V₁₆Zr₇HfO₅₆ [R3̄, No. 148]
functional: HSE06
calculated band gap: 4.06 eV

SnAl₂MgN₄ [Pmn2₁, No. 31]
functional: r²SCAN
calculated band gap: 2.85 eV